| Formula | Space group | Theory | E_form [eV atom⁻¹] |
|---|---|---|---|
| BMn2Rh6 | #225 | PET-OMat-S (machine-learned potential) | -0.1 |